{"compound": "ZnSe:I (F-43m, N_I = 3.4×10²⁰ cm⁻³, 1.56% of Se sites)", "system": "periodic neutral impurities, r2SCAN lattice of the undoped host", "method": "r2SCAN", "remark": "the same calculation in HSE06 missed its lab check", "relative shift in the optical (conductivity) effective mass caused by the spin–orbit interaction (undoped host, rigid-band model, matched electron concentration) [%]": 0.0}
{"compound": "hydroxylated m-HfO₂(1̄11) with terminal and bridging OH coverages of 2.3 and 2.3 nm⁻²", "system": "surface Hf atom (bonded to 6 O, and to O of the adsorbate; 1.9 Å below the adsorbate-free surface's top heavy atom) beside the adsorbed product of the step O-W(NtBu)2(NMe2)* + H2O → O-W(NtBu)2(OH)* + HNMe2 (earlier: W(NtBu)2(NMe2)2 binds at O-H and loses NMe2 as HNMe2), surface concentration Γ = 0.76 nm⁻²", "method": "r2SCAN+rVV10", "remark": "the product may have lower forms", "shortest Hf-O bond distance [Å]": 2.02, "largest bonded Hf–O distance [Å]": 2.28, "hafnium–oxygen bond distance to the adsorbate [Å]": 2.29}
{"compound": "the reaction N2H4* → NH2NH* + H* on Pt(111)", "method": "rev-vdW-DF2", "N-H bond length in the transition state (breaking bond) [Å]": 1.57, "magnitude of the TS imaginary frequency with the slab atoms held fixed [cm⁻¹]": 689, "net QTAIM charge on the adsorbate in the transition state [e]": 0.17, "ΔE_ZPE‡ for the forward reaction [eV]": -0.18}
{"compound": "wurtzite AlN", "space_group": "P6₃mc", "system": "Si-Hf pair (Si_Al–Hf_Al), charge -1, spin 1/2, about Cs symmetry, nucleus: N with 1 Si at 1.85 Å, 3 Al at 1.86 to 1.93 Å and 1 Hf at 2.93 Å, 2.93 Å from the atom with the most spin", "method": "HSE06", "isotropic hyperfine parameter A_iso of ¹⁴N [MHz]": 2.90, "¹⁴N anisotropic hyperfine constant b (A∥ = a + 2b) [MHz]": 1.33, "¹⁴N nuclear quadrupole coupling constant [MHz]": 0.74, "EFG asymmetry parameter η": 0.11, "∫(ρ↑ − ρ↓) dV over the atom's Voronoi cell [electrons]": 0.042, "s contribution to the site's PAW-sphere spin magnetisation [electrons]": 0.001}
{"compound": "4H-SiC", "space_group": "P63mc", "system": "interstitial Si, 4H polytype, charge +1, spin 1/2, about C1 symmetry, nucleus: Si with 4 C at 1.87 to 1.89 Å, 2.93 Å from the atom with the most spin", "method": "r2SCAN on HSE06 geometries", "remark": "this charge is never the stable one; probably depends on the cell's size; sensitive to the k-mesh", "∫(ρ↑ − ρ↓) dV over the atom's Voronoi cell [electrons]": 0.027}
{"compound": "(100) silicon with a 2×1 dimer reconstruction and every dimer atom singly I-terminated", "system": "etch step (*Si)2(*SiI)SiI + H2O(g) + H2O(g) → (*Si)2(*SiI)Si(OH) + HI(g) + H2O(g) (H2O replacing I, with a second H2O as the proton's relay), in-plane cell area of 1.18 nm²", "method": "r2SCAN+rVV10", "remark": "includes the strain of a crowded layer", "zero-point energy correction to the barrier relative to the adsorbed reactant [eV]": -0.02, "zero-point energy difference, transition state minus isolated reactants [eV]": 0.10, "ZPE correction to the coadsorption energy of both molecules before reaction [eV]": 0.12, "ΔZPE of reaction (isolated reactants to isolated products) [eV]": -0.08}
{"compound": "NiCl adsorbed on Ni-terminated δ-Ni₂Si(100) (axes b < a < c) precovered with 15.3 Si per nm²", "system": "A = 1.05 nm²", "method": "r2SCAN+rVV10//rev-vdW-DF2", "remark": "the same calculation in rev-vdW-DF2 missed its lab check on clean surfaces; a bond is so stretched that an adsorbate may be little more than its pieces", "formation energy referenced to solid Ni and gas-phase HCl and H₂ [eV]": -1.52, "change in adsorption energy relative to the clean surface (positive = weaker binding) [eV]": -0.07}
{"compound": "α-AlF₃(112̄0) slab", "system": "ligand transfer F* + Hacac → acac* + HF, which hands acac to a top Al atom (originally bonded to 5 F), cell area 1.39 nm²", "method": "ωB97M-V//r2SCAN+rVV10", "remark": "not checked against measurements", "pre-reaction adsorption energy, negative for a bound state [eV]": -2.45, "final-state energy before desorption, relative to the separated reactants [eV]": -2.45, "reaction energy ΔE = E(separated products) − E(separated reactants), lowest-energy surface structure found [eV]": -1.58}
{"compound": "TiSi", "space_group": "Pnma", "system": "La migration by the vacancy mechanism, on Si's site, paired with a vacancy of Si, axes b < c < a", "method": "optB86b-vdW on r2SCAN geometries", "remark": "not checked against measurements; the host rearranges differently round the pair and the lone vacancy; in the lowest pair an atom of Ti has filled the Si vacancy and left its own site empty", "Eb(solute–vacancy), with Eb > 0 for attraction [eV]": 2.16}
{"compound": "gas-phase dissociation Co(EtCp)(OH)⁻ → Co(EtCp)⁻ + OH", "method": "ωB97M-V//ωB97X-D3(BJ)", "remark": "not checked against measurements", "0 K dissociation energy [eV]": 4.53}
{"compound": "non-crystalline In–Ga–Zn oxide with [In]:[Ga]:[Zn] = 3:1:1", "system": "In atom (bonded to 5 O; 3.57 Å from the defect) at an O vacancy (charge 0; the missing O was bonded to 3 In; nearest metals In at 1.7 Å, In at 1.9 Å, In at 2.0 Å, In at 3.6 Å and Zn at 3.7 Å)", "method": "r2SCAN", "remark": "such values missed their lab check, which had only other elements; a learned potential made the glass", "¹¹⁵In nuclear quadrupole coupling constant (C_Q) [MHz]": -204, "EFG asymmetry parameter η": 0.39}
{"compound": "β-Ga₂O₃", "space_group": "C2/m", "system": "vacancy-Ca pair (V_Ga–Ca_Ga), 4-fold O-coordinated Ga site (mean distance 1.84 Å) and 6-fold O-coordinated Ga site (mean distance 2.00 Å), total magnetic moment 0 μB for q = -2 and 1 μB for q = -3, metastable configuration for q = -2", "method": "HISS", "remark": "one charge is never the lowest (negative U); may be a broken-symmetry spin state; the pair isn't bound at some charges; an unsure charge correction; such values missed their lab check", "Eem for electron capture at q = -2 (vertical, if radiative) [eV]": 1.57, "vertical defect-to-conduction-band transition energy, initial charge -3 [eV]": 4.52}
{"compound": "reaction Rh(C2H4)2(acac)* → Rh(CH3C(O)CHC(CH2)O)(C2H4)2* + H* on Rh(211) precovered with 7.3 CO per nm²", "system": "1.78 nm² cell, acac: acetylacetonate", "method": "RPBE//rev-vdW-DF2", "remark": "it binds differently on the clean surface", "ΔEa,app (covered − clean), with gas-phase reference states [eV]": 2.79}
{"compound": "a-InGaO (In:Ga = 1:1)", "system": "random atom, in the absence of defects", "method": "LAK ΔSCF on r2SCAN geometries", "remark": "not checked against measurements; a learned potential made the glass", "mean In 3d core-level binding-energy shift over 16 sites (relative to the In mean in the defect-free film) [eV]": -0.11, "shift in In 3d core-electron binding energy (ΔCEBE) from the In average of the film without defects, minimum of 16 sites [eV]": -0.77, "In 3d binding energy minus its mean over In atoms in the defect-free film, highest of 16 sites [eV]": 0.55, "site-to-site variation (1σ) in the In 3d core-level shift across 16 sites [eV]": 0.29, "average In 3d chemical shift for indium bonded to 5 O (5 sites, relative to the mean indium binding energy in the defect-free film) [eV]": 0.00, "average In 3d chemical shift for indium bonded to 6 O (10 sites, relative to the mean indium binding energy in the defect-free film) [eV]": -0.13}
{"compound": "the reaction CH3CH2OH* → CH2CH2OH* + H* on Ru(0001) precovered with 4.9 C2H5 per nm²", "system": "1.02 nm² cell", "method": "harmonic transition-state theory on rev-vdW-DF2", "remark": "this method missed its lab check on clean surfaces' barriers; the layer has a lower arrangement that the search missed; the search may have missed a lower arrangement of the layer", "log10 of the rate constant of the forward reaction in s⁻¹ at 200 °C": 3.1, "log10 of the rate constant of the forward reaction in s⁻¹ at 300 °C": 4.7, "log10 of the rate constant of the forward reaction in s⁻¹ at 400 °C": 5.8, "log10 of the reverse rate constant in s⁻¹ at 300 °C, per site at unit coverages": 6.4, "log10 of the reactive sticking coefficient at 300 °C, neglecting site blocking by the layer": -7.4}
{"compound": "alpha-GaN", "system": "Li-Mn pair (Liᵢ–Mn_Ga), charge +1, spin 2, about C1 symmetry, nucleus: Ga with 4 N at 1.93 to 1.96 Å, 3.01 Å from the atom with the most spin", "method": "r2SCAN on HSE06 geometries", "remark": "the sign means little, as η is near 1", "⁶⁹Ga quadrupole coupling constant [MHz]": -7.30}
{"compound": "nitrogen vacancy with added hydrogen near the interface between Si₃N₄ and (001) silicon", "system": "2.1 Å into the a-Si₃N₄ from interface 1", "method": "HISS", "remark": "one site in one model; shallow levels aren't counted; includes a wider rearrangement of the stack; the defect moves or rebonds away from this site", "stable charge q for EV ≤ EF ≤ EC of Si [e]": 0.00}
{"compound": "the gas-phase ion-pair formation e⁻ + Ti(MeCp)H3 → Ti(MeCp)H2⁺ (rearranged) + H⁻ + e⁻", "method": "r2SCAN-D4//ωB97X-D3(BJ)", "remark": "not checked against measurements", "thermochemical onset at 0 K [eV]": 8.09}
{"compound": "amorphous SiO2 with 4.1 F per nm²", "system": "ligand transfer F* + Zn(CH3)2 → CH3* + ZnF(CH3), which hands CH3 to a top Si atom (originally bonded to 3 O and 1 F), 1.45 nm² cell", "method": "ωB97M-V//r2SCAN+rVV10", "remark": "not checked against measurements; one patch of a glass that a learned potential made; the surface is metastable, as it has a lower form", "pre-reaction adsorption energy, negative for a bound state [eV]": -0.40, "energy of reaction between the separated reactants and the separated products [eV]": 0.28, "final-state energy before desorption, relative to the separated reactants [eV]": -0.17, "energy change on desorption of the gaseous product [eV]": 0.45}
{"compound": "reaction dmap* → CH3CHCH2N(CH3)CH3* + O* on Ni/Si-terminated NiSi(010) (axes b < a < c)", "system": "dmap: 1-dimethylamino-2-propoxide", "method": "harmonic transition-state theory on RPBE//rev-vdW-DF2", "log10 of the rate constant of the forward reaction in s⁻¹ at 200 °C": 0.4, "log10 of the rate constant of the forward reaction in s⁻¹ at 300 °C": 2.8, "log10 of the rate constant of the forward reaction in s⁻¹ at 400 °C": 4.4, "log10 of the reverse rate constant in s⁻¹ at 300 °C, per site at unit coverages": -7.3}
{"compound": "hydroxylated α-Al₂O₃(0001) slab carrying 15.3 bridging OH groups per square nanometre", "system": "reaction O-H* + Pt(acac)2 → O-Pt(acac)* + Hacac (first ligand exchange), simulation cell of area 1.37 nm²", "method": "transition-state theory on HSE06-D3(BJ)//r2SCAN+rVV10", "remark": "r2SCAN+rVV10 missed its lab check on barriers", "decadic logarithm of the unimolecular rate constant (s⁻¹) for reaction of the adsorbed complex at 100 °C": -14.1, "decadic logarithm of the unimolecular rate constant (s⁻¹) for reaction of the adsorbed complex at 200 °C": -8.3, "decadic logarithm of the unimolecular rate constant (s⁻¹) for reaction of the adsorbed complex at 300 °C": -4.5, "decadic logarithm of the unimolecular rate constant (s⁻¹) for reaction of the adsorbed complex at 400 °C": -1.9}
{"compound": "non-crystalline In–Ga–Zn oxide with [In]:[Ga]:[Zn] = 2:3:1", "system": "In atom (bonded to 6 O at 2.08 to 2.35 Å), pristine, quenched model 3", "method": "r2SCAN", "remark": "such values missed their lab check, which had only other elements; a learned potential made the glass", "¹¹⁵In nuclear quadrupole coupling constant (C_Q) [MHz]": 197, "EFG asymmetry parameter η": 0.53}
{"compound": "the reaction Co(iPr-amd)2* → Co(CH3CH(CH2)NC(CH3)NCH(CH3)CH3)(iPr-amd)* + H* on Co/Si-terminated CoSi(100) precovered with 0.6 iPr-amd per nm²", "system": "1.56 nm² cell, iPr-amd: N,N'-diisopropylacetamidinate", "method": "harmonic transition-state theory on optB88-vdW//rev-vdW-DF2", "remark": "the same calculation in rev-vdW-DF2 missed its lab check on clean surfaces' barriers; an adsorbed state may be short-lived; the barrier may be far too high, as the path may not begin at the reactant's lowest pose; may be too fast, as any rise to the separated fragments isn't counted", "log10 of the rate constant of the forward reaction in s⁻¹ at 200 °C": -3.6, "log10 of the rate constant of the forward reaction in s⁻¹ at 300 °C": -0.9, "log10 of the rate constant of the forward reaction in s⁻¹ at 400 °C": 1.0}
{"compound": "gaseous GaMe2(OSiMe3)", "system": "name: dimethyl(trimethylsiloxo)gallium", "method": "G0W0@ωB97X-D3(BJ)//ωB97X-D3(BJ)", "remark": "not checked against measurements", "binding energy of occupied level 8, counted from the highest, with levels of like energy grouped [eV]": 13.8, "binding energy of occupied level 9, counted from the highest, with levels of like energy grouped [eV]": 14.1, "binding energy of occupied level 10, counted from the highest, with levels of like energy grouped [eV]": 14.5, "binding energy of occupied level 11, counted from the highest, with levels of like energy grouped [eV]": 16.2, "binding energy of occupied level 12, counted from the highest, with levels of like energy grouped [eV]": 21.8, "binding energy of occupied level 13, counted from the highest, with levels of like energy grouped [eV]": 22.0}